Simulation summary

Mg$_{2}$SiGeP$_{2}$As$_{2}$ (No. 5), C2 order with 50% unlike pairs | HSE06 | calculated energy band gap 1.98 eV
Rb$_{2}$SCl$_{4}$Br$_{2}$ (No. 139) | SCAN | calculated energy band gap 2.04 eV
Sc2FeGa4Sn2 (I4/mmm), +1.5% biaxial strain in the (001) plane, other dimensions held | HSE06 | calculated energy band gap 0.00 eV
Rb4HClBr2 (P2/m) | DD-RSH-CAM | calculated energy band gap 6.46 eV
YAlO$_{3}$ (yttrium orthoaluminate) (No. 62) | BLYP | calculated energy band gap 5.68 eV
HfSiO$_{4}$ (hafnium silicate) (No. 141) | GAM | calculated energy band gap 5.25 eV [experimental value: HfSiO4 (amorphous): band gap = 6.0 eV]
Ti$_{2}$CoPtSi$_{2}$ (No. 160) | MN15-L | calculated energy band gap 0.00 eV
Cs$_{2}$FeBrF$_{6}$ (No. 139), +2.4% uniaxial strain along [110] | r2SCAN | calculated energy band gap 1.18 eV